{"compound": "Cd2Ga2Sn3", "space_group": "P-1", "method": "HSE12", "remark": "doubtful: it includes the strain energy of another functional's geometry", "energy difference ΔE with respect to the P1̄ arrangement having 50% dissimilar-atom pairs [meV atom⁻¹]": -0.011}